Calculated properties

At the r2SCAN+rVV10 on rescaled r2SCAN geometries level, B trapped at a vacancy of N in ZrN (Fm-3m) (remark: not checked against measurements) shows a log10 of the vacancy-to-host-atom ratio at which half of the boron is trapped at 100 °C of -64.4, a log10 of the vacancy-to-host-atom ratio at which half of the boron is trapped at 400 °C of -35.4 and a log10 of the vacancy-to-host-atom ratio at which half of the boron is trapped at 800 °C of -22.0.